{"compound": "SrPtF6", "space_group": "Fm-3m", "system": "(001) plane strained biaxially by +1.5%", "method": "SevenNet-0 (machine-learned potential)", "volume [Å³ per atom]": 21.5}
{"compound": "TiTe3", "space_group": "P4/mmm", "system": "(110) plane strained biaxially by +1%", "method": "PBEsol", "net magnetic moment [μB per atom]": 0.48}
{"compound": "YSc2Se3", "space_group": "P-3m1", "method": "r2SCAN", "density [g/cm³]": 5.329, "mean distance to the nearest neighbour [Å]": 2.764, "lattice constant a [Å]": 3.934, "lattice constant c [Å]": 9.664, "mean distance from the Se site to its 6 nearest neighbours [Å]": 2.786}
{"compound": "CaAl2P2", "space_group": "P6_3/mmc", "method": "r2SCAN", "density [g/cm³]": 2.429, "mean distance to the nearest neighbour [Å]": 2.525, "lattice constant a [Å]": 3.831, "lattice constant c [Å]": 16.78, "mean distance from the Ca site to its 6 nearest neighbours [Å]": 2.920}
{"compound": "Mg2STe", "space_group": "Cm", "method": "HSE06", "energy relative to the I-42d order [meV/atom]": 40.93}
{"compound": "Ag2BiScSe4", "space_group": "Amm2", "method": "r2SCAN", "formation energy [eV per atom]": -0.68}
{"compound": "Sc3O", "space_group": "P6_322", "method": "LDA", "density of states within about 0.2 eV of the Fermi level [states/eV per atom]": 1.472}
{"compound": "Pd4Cu5", "space_group": "C2/m", "system": "on the lattice of Pd4Ag5", "method": "r2SCAN", "mean distance to the nearest neighbour [Å]": 2.778, "mean distance from the Cu site to its 12 nearest neighbours [Å]": 2.838}